| Compound | Symmetry | System | Functional | Remark | Result |
|---|---|---|---|---|---|
| WCoRh | No. 44 | - | DFT-r2SCAN | - | net spin moment 0.5 μB/atom |
| Mg2ZnBN3 | No. 194 | point defect Al_Zn, substitution level 1/6 | DFT-r2SCAN | - | calculated largest gap near EF 0.766 eV; calculated occupied-unoccupied gap 0.000 eV |
| tetragonal tungsten trioxide | No. 129 | point defect La_W, substitution level 1/8 | DFT-r2SCAN | doubtful | net spin magnetic moment per cell 1 μB; highest spin moment of any atom 0.923 μB |
| Ca4Au5In | No. 123 | point defect Au_Ca^0 (14-fold site), vs. pure elements, 40 atoms/cell | DFT-HSE06 | doubtful: it includes the strain energy of another functional's geometry | formation energy 1.3 eV |
| Sc3InAl4N8 | No. 6 | point defect Vac_N^0 (site 2 of 8), 48-atom simulation cell | DFT (LDA) | - | net spin magnetic moment per cell 0.987 μB; highest spin moment of any atom 0.256 μB |
| (10-10)-oriented Zr2VC surface | No. 194 | thickness t = 11.1 Å | PBEsol+DMFT | - | largest persistent d-electron local moment in the paramagnet 2.642 μB; largest unscreened (instantaneous) d-shell local moment 3.047 μB |
| HfTa2NbC4 | Pmm2 | Sn substituting for Ta (site 2 of 2), 1 in 8 | DFT-PBEsol | - | substitutional energy 5.4 eV |
| AgZnVO4 | - | slab model of the (100) surface, around 8 angstroms thick, outermost oxygen swapped out for sulfur | DFT-r2SCAN | - | conduction band minimum below the vacuum level 4.9 eV |
| Pd3Se4 | No. 12 | - | DFT-r2SCAN | - | near-Fermi-level density of states (DOS, window half-width ≈ 0.2 eV) 0.439 states/eV per atom |
| ordered Sr0.5Ca0.5Ga | No. 38 | - | PET-OMat-S (machine-learned potential) | - | compression modulus 30 GPa |
| Ru7IrSi8 | No. 69 | point defect Ir_Si^0 (next to 8 Ru), vs. pure elements, 32 atoms/cell | DFT-HSE06 | doubtful: it includes the strain energy of another functional's geometry | formation energy 2.9 eV |
| ordered Ga0.25Al0.75As | No. 121 | point defect Vac_Al^0 (site 2 of 2), vs. pure elements, 32 atoms/cell | DFT-HSE06 | doubtful: it includes the strain energy of another functional's geometry | formation energy 4.8 eV |
| (110)-oriented MgNb2Rh3 surface | No. 123 | thickness t = 8.2 Å | DFT-r2SCAN | - | γ_surf 2.1 J m-2 |
| Cu3SbTeSe3 | Cm | - | PET-OMAD-S (machine-learned potential) | - | formation energy per atom -0.1 eV/atom |
| ZrSSe | No. 10 | nanosheet, 3-layer | vdW-DF | - | direction-averaged hole mass mh (harmonic mean) 0.201 m_0 |
| Na5HCl4 | No. 139 | - | SevenNet-l3i5 (machine-learned potential) | - | elastic constant C44 11.69 GPa; Poisson's ratio (Voigt–Reuss–Hill average) 0.253; polycrystalline P-wave velocity 4.626 km/s; shear sound speed (polycrystalline) 2.660 km/s; θD^el 313.4 K |
| (100)-oriented NbW4Mo surface | No. 12 | thickness t = 11.7 Å | r2SCAN+SOC | - | γ_surf 3.7 J m-2 |
| (001)-oriented BaCrS2 surface | No. 129 | thickness t = 9.0 Å | r2SCAN+rVV10 | - | net spin moment 1.0 μB/atom |
| CdAl4Sb2As2Se | No. 6 | - | DFT-r2SCAN | doubtful: it includes the strain energy of another functional's geometry | formation energy per atom -0.5 eV/atom |
| PtPd4Se8 | No. 166 | point defect Vac_Pd^0 (site 2 of 2), 52-atom simulation cell | DFT-r2SCAN | - | average outward relaxation of the first-neighbor shell around the defect 0.276 Å; greatest distance moved by any host atom 0.403 Å |
| NbIr3 | No. 221 | point defect Al_Nb, substitution level 1/8 | DFT-r2SCAN | - | a-axis length 3.891 Å; mean distance between the dopant and its 12 nearest neighbours 2.752 Å; ΔV_atom/V_atom -0.644 % |
| PdPt3Cu4 | No. 229 | - | DFT (LDA) | doubtful: the average over energy may be far from the value at the Fermi level itself, and can even change the other way | near-Fermi-level density of states (DOS, window half-width ≈ 0.4 eV) 1.186 states/eV per atom |
| (110)-oriented Ti5Ru3 surface | No. 123 | thickness t = 8.6 Å | DFT-PBEsol | - | near-Fermi-level density of states (DOS, window half-width ≈ 0.2 eV) 0.741 states/eV per atom |
| Zr3S2Se4 | No. 12 | nanosheet, 1 monolayer | GLLB-SC | - | direction-averaged hole mass mh (harmonic mean) 0.241 m_0 |